{"formula": "(001)-oriented monoclinic HfO2 between (001)-oriented TaN electrodes", "case": "O atom (bonded to 2 Hf at 1.89 to 2.12 Å and 1 Ta at 2.22 Å; 3.1 Å from the defect's centre; 2.0 Å into the monoclinic HfO2(001) from the electrode's outer plane) at Cl on O's site (2.2 Å into the monoclinic HfO2(001) from the electrode's outer plane) in a stack", "xc": "LAK ΔSCF on r²SCAN geometries", "remark": "atoms' shifts narrowly missed their lab check; one small model of the interface; the stack has a lower, rebuilt form", "ΔBE (O 1s, same atom, with defect minus without) [eV]": 0.56}
{"formula": "baddeleyite (ZrO2)", "case": "substitutional Mg on the Zr site next to substitutional Ta on the Zr site (MgZr–TaZr), charge -1, atom: O with 1 Ta at 1.99 Å, 1 Zr at 2.06 Å and 1 Mg at 2.12 Å, 2.0 Å from the defect", "xc": "HSE06 ΔSCF on r²SCAN geometries", "remark": "such values missed their lab check", "O 1s binding energy shift with respect to the corresponding site in the pristine bulk [eV]": -0.28, "O 1s binding energy minus its site-averaged value in the defect-free lattice [eV]": -0.53}